Calculated properties

| Crystal | Space group | Case | Method | Remark | Result |
|---|---|---|---|---|---|
| Ru2Rh3Co5 | P3m1 | Ni-on-Ru substitution (NiRu) (site 2 of 2), doped with 25% nickel | optB86b-vdW | - | electronic DOS in a window of about ±0.4 eV centered on the Fermi energy 1.291 states/eV per atom; near-EF spin polarization -12.43 %; total spin moment per cell 18.45 μB; largest on-site spin moment 1.762 μB |
| Mg4IrCu3 | P4/mmm | neutral antisite Mg on the Cu sublattice (MgCu) (site 3 of 3), cell size N_atoms = 32 | vdW-DF-cx | - | electronic DOS in a window of about ±0.4 eV centered on the Fermi energy 0.373 states/eV per atom |
| iridium (Ir) | I4/mmm | - | LDA (VWN) | - | electronic DOS in a window of about ±0.4 eV centered on the Fermi energy 0.970 states/eV per atom |
| ordered LaGa0.8Al0.2 | P4/mmm | neutral vacant Ga site (VGa) (site 1 of 2), cell size N_atoms = 40 | PBEsol | - | electronic DOS in a window of about ±0.4 eV centered on the Fermi energy 0.725 states/eV per atom |
| BaLaAl2O6 | Fm-3m | Sc substituting for La, 1 in 4 | PBEsol | - | electronic DOS in a window of about ±0.4 eV centered on the Fermi energy 0.608 states/eV per atom |
| Zr6VTe2 | P-62m | - | WC | - | electronic DOS in a window of about ±0.4 eV centered on the Fermi energy 0.916 states/eV per atom |
| CoGa5 | I4/mcm | neutral B interstitial, 24-atom cell | PBEsol | - | electronic DOS in a window of about ±0.4 eV centered on the Fermi energy 0.277 states/eV per atom |
| Y4HfC4N | I4/m | - | PBEsol | - | electronic DOS in a window of about ±0.4 eV centered on the Fermi energy 0.587 states/eV per atom; formation energy referenced to the I4/m phases of Y4HfN5 and Y4HfC5 11.08 meV per atom |
| WCoGe | P31m | Sb-on-Ge substitution (SbGe) (9-fold site), 1-in-9 replacement | PBEsol | - | electronic DOS in a window of about ±0.4 eV centered on the Fermi energy 1.031 states/eV per atom; near-EF spin polarization -8.86 %; total spin moment per cell 5.579 μB; largest on-site spin moment 0.511 μB |
| WTiSn2S8 | C2/m | neutral vacant S site (VS) (next to 2 Sn and 1 Ti), cell size N_atoms = 24 | HSE06 | - | electronic DOS in a window of about ±0.4 eV centered on the Fermi energy 0.270 states/eV per atom |
| Y4CoIrPd | P2/m | - | HSE06 | - | electronic DOS in a window of about ±0.4 eV centered on the Fermi energy 0.430 states/eV per atom; formation energy referenced to the R-3m phases of Y4Ir2Pd and Y4Co2Pd 2.568 meV per atom |
| YbMgGe | Pnma | - | r2SCAN | doubtful | electronic DOS in a window of about ±0.4 eV centered on the Fermi energy 4.897 states/eV per atom |
| TiNb2Si6 | C222 | As-on-Si substitution (AsSi) (next to 4 Nb, 9 Si and 1 Ti), 1-in-24 replacement | r2SCAN+D3(BJ)-ATM | - | electronic DOS in a window of about ±0.4 eV centered on the Fermi energy 0.287 states/eV per atom |
| Pt5Cu3 | R-3m | Pd-on-Pt substitution (PdPt) (site 2 of 3), doped with 20% palladium | r2SCAN+SOC | - | electronic DOS in a window of about ±0.4 eV centered on the Fermi energy 0.656 states/eV per atom |
| SrMg6Zn4 | P-6m2 | - | TM | - | electronic DOS in a window of about ±0.4 eV centered on the Fermi energy 0.381 states/eV per atom |
| ordered Hf2Sn0.5Ge0.5 | P4/mcc | Al-on-Ge substitution (AlGe), doped with 25% aluminum | r2SCAN | - | electronic DOS in a window of about ±0.4 eV centered on the Fermi energy 0.478 states/eV per atom |
| PdTe2 | P-3m1 | Ge substituting for Pd, 1 in 9 | r2SCAN+D3(BJ)-ATM+SOC | doubtful | electronic DOS in a window of about ±0.4 eV centered on the Fermi energy 0.435 states/eV per atom |
| Sr2Au | I4/mcm | neutral Sr-on-Au antisite, 24-atom cell | r2SCAN | - | electronic DOS in a window of about ±0.4 eV centered on the Fermi energy 0.798 states/eV per atom |
| MnRh5Cu2 | I4/mmm | neutral vacant Mn site (VMn), cell size N_atoms = 32 | LDA | - | electronic DOS in a window of about ±0.4 eV centered on the Fermi energy 1.236 states/eV per atom; near-EF spin polarization 17.06 %; total spin moment per cell 5.863 μB; largest on-site spin moment 2.518 μB |
| Mg3Y2 | P4/mmm | neutral vacant Mg site (VMg) (site 4 of 4), cell size N_atoms = 40 | PBEsol | - | electronic DOS in a window of about ±0.4 eV centered on the Fermi energy 0.900 states/eV per atom |
| Hf4RhZn | P4/mmm | - | r2SCAN | - | electronic DOS in a window of about ±0.4 eV centered on the Fermi energy 0.599 states/eV per atom |
| In4SSe2Te3 | Cm | - | HSE06+D3(BJ) | - | electronic DOS in a window of about ±0.4 eV centered on the Fermi energy 0.060 states/eV per atom |
| TiIrZn2 | F-43m | Ta-on-Ti substitution (TaTi), 1-in-8 replacement | HISS | - | electronic DOS in a window of about ±0.4 eV centered on the Fermi energy 0.490 states/eV per atom |
| ZrSbSe | C2/m | Pb-on-Sb substitution (PbSb), 1-in-10 replacement | r2SCAN+SOC | - | electronic DOS in a window of about ±0.4 eV centered on the Fermi energy 0.209 states/eV per atom |
| TiTaCo4Pt2 | Pmm2 | neutral antisite Co on the Pt sublattice (CoPt) (next to 6 Co, 2 Pt and 4 Ta), cell size N_atoms = 32 | r2SCAN+rVV10 | doubtful | electronic DOS in a window of about ±0.4 eV centered on the Fermi energy 0.473 states/eV per atom; near-EF spin polarization -73.19 %; total spin moment per cell 12.04 μB; largest on-site spin moment 1.642 μB |
| TiNb2Ru4Al | R-3m | neutral C in an interstitial position (C_{i}), cell size N_atoms = 32 | optB88-vdW | - | electronic DOS in a window of about ±0.4 eV centered on the Fermi energy 0.436 states/eV per atom |
| Pd2AuSnSb | P3m1 | Ga-on-Sn substitution (GaSn), 1-in-6 replacement | optB88-vdW | - | electronic DOS in a window of about ±0.4 eV centered on the Fermi energy 0.392 states/eV per atom |
| Sn4PtSe10 | P-3m1 | neutral Pt-on-Sn antisite (site 1 of 2), 45-atom cell | rVV10 | - | electronic DOS in a window of about ±0.4 eV centered on the Fermi energy 0.182 states/eV per atom |
| D019 WIr3 | P6_3/mmc | Sn-on-W substitution (SnW), 1-in-6 replacement | PBEsol | - | electronic DOS in a window of about ±0.4 eV centered on the Fermi energy 0.480 states/eV per atom |
| Zr5C3N2 | R-3m | - | HISS | - | electronic DOS in a window of about ±0.4 eV centered on the Fermi energy 0.175 states/eV per atom |
| Sc4Ag2ZnCd | C2/m | - | r2SCAN-L | - | electronic DOS in a window of about ±0.4 eV centered on the Fermi energy 0.943 states/eV per atom |
| MoRu6Co3 | P3m1 | Ir-on-Co substitution (IrCo) (next to 9 Co and 3 Mo), doped with 11.1% iridium | PBEsol | - | electronic DOS in a window of about ±0.4 eV centered on the Fermi energy 0.999 states/eV per atom; near-EF spin polarization -6.30 %; total spin moment per cell 9.804 μB; largest on-site spin moment 1.417 μB |